Calculated properties

| formula | symmetry | system | theory | remark | result |
|---|---|---|---|---|---|
| a-SiO_x with x = 1.75 (simulation cell: Si₄₀O₇₀) | - | one He atom, lowest-energy site in one cell, centered 3.13 Å from the nearest atom of the pristine glass, shortest contact He–O 3.12 Å | r2SCAN on r2SCAN+rVV10 geometries | not checked against measurements; the glass is a bond-switching model | E_sol (vs. free gas, < 0 if bound) -0.01 eV |
| RuTi | Pm-3m, #221 | one N atom captured by the Ti monovacancy, N adjacent to 1 Ru and 4 Ti, one Ru_Ti antisite formed by Ru vacating its own site, E_f(vacancy) included, reference states: N₂ gas for N, the pure element for removed Ti | r2SCAN+rVV10 on rescaled r2SCAN geometries | not checked against measurements | dissolution energy neglecting zero-point vibrations 3.21 eV; ZPE-corrected solution energy (ZPE from r2SCAN) 3.24 eV |
| an extra Pt atom in organosilicate glass (SiCOH) with CH2 as a quarter of its bridges | - | charge 0, mean over cells' lowest sites | PBEsol on r2SCAN geometries | not checked against measurements; the glass is a bond-switching model | solution energy relative to bulk Pt 2.46 eV; solution energy relative to an isolated Pt atom -3.96 eV |
| Al₃Nb | I4/mmm, #139 | one B atom captured by the Al monovacancy, most stable inequivalent Al site, B with 4 Nb + 8 Al neighbours, including the vacancy formation energy, α-rhombohedral B as reference, Al removed to elemental Al | r2SCAN+rVV10 on rescaled r2SCAN geometries | not checked against measurements | dissolution energy neglecting zero-point vibrations 1.92 eV |
| interstitial Ag in amorphous InGaZnO₄ | - | in charge state +2, EF = (E_VBM + E_CBM)/2, averaged over the most favourable site per cell | PBEsol on r2SCAN geometries | not checked against measurements; a learned potential made the glass | solution energy relative to bulk Ag 0.40 eV; solution energy relative to an isolated Ag atom -2.69 eV |
| Al₂SiO₅ in non-crystalline form | - | one Kr atom, lowest-energy site in one cell, centered 2.91 Å from the nearest atom of the pristine glass, shortest contact Kr–O 3.01 Å | rev-vdW-DF2 on r2SCAN+rVV10 geometries | not checked against measurements; a learned potential made the glass | E_sol (vs. free gas, < 0 if bound) -0.11 eV |
| AlNi₃ | Pm-3m, #221 | S at an interstitial site, energetically preferred site, S with 6 neighboring Ni, referenced to S₂ gas | r2SCAN+rVV10 on rescaled r2SCAN geometries | not checked against measurements; run without spin, though r2SCAN would give the crystal moments | dissolution energy neglecting zero-point vibrations 0.53 eV; ZPE-corrected solution energy (ZPE from r2SCAN) 0.60 eV |
| Mo3Si | Pm-3n | interstitial V | optB86b-vdW on r2SCAN geometries | not checked against measurements | solution energy of V relative to bulk V 5.93 eV |
| Si₃Ti₅ | P6₃/mcm, #193 | vanadium on the Si site, rich limits from the elemental reference phases or the onset of spontaneous vacancy formation, neglecting secondary compound phases | optB86b-vdW on r2SCAN geometries | not checked against measurements | solution energy of V under Ti-rich conditions, relative to bulk V 0.87 eV; solution energy of V under Si-rich conditions, relative to bulk V 2.93 eV |
| Al₃Ti | I4/mmm, #139 | Y on the Ti site | r2SCAN | not checked against measurements | defect formation energy of dissolved Y, chemical potentials fixed by bulk Y and bulk Ti 1.23 eV |
| Si₂Zr | Cmcm, #63 | Co at an interstitial site | PBEsol on r2SCAN geometries | not checked against measurements | solution energy of Co relative to bulk Co -1.43 eV |
| MoP | P-6m2 | Mn on Mo's site, rich limits set by the pure elements or spontaneous vacancies, ignoring other compounds | optB86b-vdW on r2SCAN geometries | not checked against measurements | solution energy of Mn under Mo-rich conditions, relative to bulk Mn 0.89 eV; solution energy of Mn under P-rich conditions, relative to bulk Mn -0.48 eV |
| interstitial Pt in amorphous Al₂O₃ | - | in charge state -1, EF = (E_VBM + E_CBM)/2, averaged over the most favourable site per cell | DD-PBE0 on r2SCAN geometries | not checked against measurements; a learned potential made the glass | solution energy relative to an isolated Pt atom -0.17 eV |
| N₅Ta₄ | I4/m, #87 | W at an interstitial site | PBEsol on r2SCAN geometries | not checked against measurements | solution energy of W relative to bulk W 2.33 eV |
| MoC | P-6m2 | K on Mo's site | r2SCAN | not checked against measurements | defect formation energy of dissolved K, chemical potentials fixed by bulk K and bulk Mo 10.08 eV |
| CTi | Fm-3m, #225 | Cd at an interstitial site | PBEsol on r2SCAN geometries | not checked against measurements; it pushes an atom of C off its site | solution energy of Cd relative to bulk Cd 8.03 eV |
| GeSe₂ in non-crystalline form | - | one Xe atom, lowest-energy site in one cell, centered 3.24 Å from the nearest atom of the pristine glass, shortest contact Xe–Se 3.78 Å | PBE0-D3(BJ) on r2SCAN+rVV10 geometries | not checked against measurements; a learned potential made the glass | E_sol (vs. free gas, < 0 if bound) -0.27 eV |
| B₂Hf | P6/mmm, #191 | Mg on the Hf site | r2SCAN | not checked against measurements; may not be converged with the cell's size | defect formation energy of dissolved Mg, chemical potentials fixed by bulk Mg and bulk Hf 2.56 eV |
| MoN | Pnma, #62 | one F atom captured by the N monovacancy, F coordination: 6 Mo + 2 N, vacancy E_f included, F ref.: HF with H₂ evolved, N ref.: pure element | PBEsol on rescaled r2SCAN geometries | not checked against measurements; the defect's cell may have distorted, which slightly raises its energy | dissolution energy neglecting zero-point vibrations 3.63 eV; ZPE-corrected solution energy (ZPE from r2SCAN) 3.58 eV |
| CaMgSi₂O₆ in non-crystalline form | - | one Ar atom, lowest-energy site in one cell, centered 2.84 Å from the nearest atom of the pristine glass, shortest contact Ar–O 2.93 Å | r2SCAN+rVV10 | not checked against measurements; a learned potential made the glass | E_sol (vs. free gas, < 0 if bound) -0.19 eV; zero-point energy correction to the solution energy 0.02 eV |
| interstitial Ti in amorphous Al₃O₃N | - | in charge state +3, EF = (E_VBM + E_CBM)/2, averaged over the most favourable site per cell | DD-PBE0 on r2SCAN geometries | not checked against measurements; a learned potential made the glass; the glass settled further in some cells | solution energy relative to an isolated Ti atom -5.34 eV |
| AlOs | Pm-3m, #221 | one I atom captured by the Al monovacancy, I coordination: 8 Os + 6 Al, vacancy E_f included, I ref.: HI with H₂ evolved, Al ref.: pure element | r2SCAN | not checked against measurements | dissolution energy neglecting zero-point vibrations 4.94 eV; heat of solution with zero-point correction 4.96 eV |
| N₃Ta₄ | I4/mmm, #139 | Sn on the N site, rocksalt superstructure with ordered vacancies, minimum over the inequivalent sites | RPBE on r2SCAN geometries | not checked against measurements | Sn impurity formation energy, referenced to bulk Sn and N₂ 9.55 eV |
| an extra Pt atom in amorphous HfO2 | - | charge -1, Fermi level at mid-gap, mean over cells' lowest sites | DD-PBE0 on r2SCAN geometries | not checked against measurements; a learned potential made the glass; the glass settled further in some cells | solution energy relative to an isolated Pt atom -1.01 eV |